compound, space group, functional, remark, formation energy [eV/atom]
β-WP₂, -, r²SCAN, -, -0.4
SnVSe₄, "P3̄m1, No. 164", PBE, doubtful: it includes the strain energy of another functional's geometry, -0.4